When rhombohedral Sc4RhCu2In [R-3m] is calculated with PET-OMat-S (machine-learned potential), the VRH shear modulus G is 36.50 GPa, the Hill-averaged Young's modulus is 96.50 GPa, the elastic constant C11 is 141.4 GPa, the elastic constant C12 is 75.27 GPa, the elastic constant C13 is 52.63 GPa and the elastic constant C33 is 169.2 GPa.